compound	space group	functional	result
MgMn2(PO4)2F2	P-1	Boltzmann equation in the hybrid HSE06	coherence fraction κ_C/κ_L at 300 K (HSE06, BTE) 7.58 %; mean relative phonon linewidth at 300 K (HSE06) 2.0 %
Lu2BaO4	No. 62	Boltzmann equation in the hybrid HSE06	coherence fraction κ_C/κ_L at 300 K (HSE06, BTE) 6.30 %; max/min LTC anisotropy at 300 K (DFT-HSE06 + BTE) 2.41; phonon thermal conductivity κ_ph at 300 K in the direction of poorest heat conduction, calculated with HSE06 4.21 W/m·K; mean relative phonon linewidth at 300 K (BTE, HSE06) 2.20 %; HSE06-BTE ⟨κ_l⟩ at 300 K 6.37 W/m·K
ZnGaPS	R3m	Boltzmann equation in the hybrid HSE06	coherence fraction κ_C/κ_L at 300 K (HSE06, BTE) 0.00 %; max/min LTC anisotropy at 300 K (DFT-HSE06 + BTE) 1.10; lattice contribution to the thermal conductivity at 300 K, minimized over direction (Boltzmann equation, HSE06 hybrid functional) 30.46 W/m·K; mean relative phonon linewidth at 300 K (BTE, HSE06) 1.20 %; HSE06-BTE ⟨κ_l⟩ at 300 K 31.49 W/m·K; average lattice thermal conductivity at 300 K for a grain size of 20 nm (HSE06) 4.4 W/m·K
MgBa4Si2N6	No. 70	Boltzmann equation in the hybrid HSE06	coherence fraction κ_C/κ_L at 300 K (HSE06, BTE) 12.06 %; max/min LTC anisotropy at 300 K (DFT-HSE06 + BTE) 3.97; lattice contribution to the thermal conductivity at 300 K, minimized over direction (Boltzmann equation, HSE06 hybrid functional) 1.26 W/m·K; mean relative phonon linewidth at 300 K (BTE, HSE06) 2.55 %; Tr(κ_ph)/3 at 300 K at the HSE06 level 2.69 W/m·K
Ba2GeP2	No. 14	Boltzmann equation in the hybrid HSE06	coherence fraction κ_C/κ_L at 300 K (HSE06, BTE) 6.96 %; HSE06 anisotropy ratio (max/min) of the lattice thermal conductivity at 300 K 1.13; phonon thermal conductivity κ_ph at 300 K in the direction of poorest heat conduction, calculated with HSE06 1.71 W/m·K; mean relative phonon linewidth at 300 K (HSE06) 1.8 %; HSE06-BTE ⟨κ_l⟩ at 300 K 1.80 W/m·K
beta-sodium aluminate	-	Boltzmann equation in the hybrid HSE06	coherence fraction κ_C/κ_L at 300 K (HSE06, BTE) 6.03 %; max/min LTC anisotropy at 300 K (DFT-HSE06 + BTE) 1.35; lattice contribution to the thermal conductivity at 300 K, minimized over direction (Boltzmann equation, HSE06 hybrid functional) 7.51 W/m·K; mean relative phonon linewidth at 300 K (BTE, HSE06) 1.81 %; HSE06-BTE ⟨κ_l⟩ at 300 K 8.73 W/m·K; average lattice thermal conductivity at 300 K for a grain size of 20 nm (HSE06) 3.52 W/m·K
dicalcium aluminate	No. 46	Boltzmann equation in the hybrid HSE06	coherence fraction κ_C/κ_L at 300 K (HSE06, BTE) 17.22 %; max/min LTC anisotropy at 300 K (DFT-HSE06 + BTE) 1.34; lattice contribution to the thermal conductivity at 300 K, minimized over direction (Boltzmann equation, HSE06 hybrid functional) 4.48 W/m·K; mean relative phonon linewidth at 300 K (HSE06) 3.7 %; Tr(κ_ph)/3 at 300 K at the HSE06 level 5.25 W/m·K
AgHf2N	No. 63	Boltzmann equation in the hybrid HSE06	coherence fraction κ_C/κ_L at 300 K (HSE06, BTE) 0.97 %; mean relative phonon linewidth at 300 K (BTE, HSE06) 0.88 %
Ba5Ta4O15	P-3m1	Boltzmann equation in the hybrid HSE06	coherence fraction κ_C/κ_L at 300 K (HSE06, BTE) 17.96 %; HSE06 anisotropy ratio (max/min) of the lattice thermal conductivity at 300 K 1.72; phonon thermal conductivity κ_ph at 300 K in the direction of poorest heat conduction, calculated with HSE06 1.76 W/m·K; mean relative phonon linewidth at 300 K (HSE06) 2.3 %; HSE06-BTE ⟨κ_l⟩ at 300 K 2.59 W/m·K
scandium(III) sulfide	No. 70	Boltzmann equation in the hybrid HSE06	coherence fraction κ_C/κ_L at 300 K (HSE06, BTE) 7.21 %; max/min LTC anisotropy at 300 K (DFT-HSE06 + BTE) 1.07; lattice contribution to the thermal conductivity at 300 K, minimized over direction (Boltzmann equation, HSE06 hybrid functional) 4.99 W/m·K; mean relative phonon linewidth at 300 K (BTE, HSE06) 1.24 %; Tr(κ_ph)/3 at 300 K at the HSE06 level 5.16 W/m·K
CdMg3S4	No. 215	Boltzmann equation in the hybrid HSE06	coherence fraction κ_C/κ_L at 300 K (HSE06, BTE) 2.00 %; max/min LTC anisotropy at 300 K (DFT-HSE06 + BTE) 1.00; lattice contribution to the thermal conductivity at 300 K, minimized over direction (Boltzmann equation, HSE06 hybrid functional) 13.22 W/m·K; mean relative phonon linewidth at 300 K (BTE, HSE06) 0.90 %; Tr(κ_ph)/3 at 300 K at the HSE06 level 13.2 W/m·K
InZn2SbO6	No. 146	Boltzmann equation in the hybrid HSE06	coherence fraction κ_C/κ_L at 300 K (HSE06, BTE) 8.00 %; max/min LTC anisotropy at 300 K (DFT-HSE06 + BTE) 1.05; phonon thermal conductivity κ_ph at 300 K in the direction of poorest heat conduction, calculated with HSE06 4.85 W/m·K; mean relative phonon linewidth at 300 K (BTE, HSE06) 2.70 %; HSE06-BTE ⟨κ_l⟩ at 300 K 5.01 W/m·K